Calculated properties

| Compound | Case | Functional | Remark | H(298 K) − ΣH(free reactants, 298 K) [kJ/mol] |
|---|---|---|---|---|
| reactant complex (RC) for the ligand-exchange reaction MoI₄ + Si₂H₆ → MoHI₃ + SiH₃SiH₂I in the gas phase | spin multiplicity 3 | ωB97M-V//ωB97X-D3(BJ) | not checked against measurements | -10.6 |
| pre-reaction complex of the gas-phase reaction Si(CH₃)₃(OCH₃) + Si(O)(OSiH₃)₃ → Si(CH₂)(CH₃)₂(OCH₃) + Si(OH)(OSiH₃)₃ | doublet; second reactant: a molecular model of a non-bridging oxygen, which is an Si-O radical; surface modeled: silica | r2SCAN-D4//ωB97X-D3(BJ) | not checked against measurements | -47.3 |